We ran DFT-PBEsol on the lanthanum manganese silicide LaMnSi2 (space group Cmcm) and found that its largest La–ligand distance in the first coordination shell is 3.299 angstrom.